First-principles data

zinc-blende ZnS (space group F-43m) was studied in DFT (r2SCAN), where its mean Bader effective charge Q_B of Zn equals 0.96 e and its mean Bader effective charge Q_B of S equals -0.96 e.
BiP2S7Tl2 (space group C2/c) was studied in r2SCAN+rVV10, where its rigidity modulus equals 9.6 GPa, its elastic modulus equals 25.1 GPa, its Poisson coefficient equals 0.31, its crystal density equals 4.93 g/cc, its bulk modulus B equals 21.1 GPa and its universal anisotropy equals 2.6.
Within DFT (r2SCAN), Ir4Si10Tm5 (space group P4/mbm) is found to have a 5d orbital population per Tm atom (occupied states) of 2.2, a band center ε_5d − E_F of occupied Tm states of -3.21 eV, a 5d orbital population per Ir atom (occupied states) of 8.1, a band center ε_5d − E_F of occupied Ir states of -3.71 eV, a 3p orbital population per Si atom (occupied states) of 2.8 and a band center ε_3p − E_F of occupied Si states of -3.69 eV.
Ca2IrNi4Sb3 (space group P-4m2) was studied in DFT (r2SCAN), where its crystal density equals 7.84 g/cc and its bulk modulus B equals 100 GPa.